| Compound | Symmetry | Functional | Remark | Highest zone-center phonon [cm-1] |
|---|---|---|---|---|
| TiZnF₆ | C2/m | PET-MAD-S 1.6 (machine-learned potential) | without LO-TO splitting | 654 |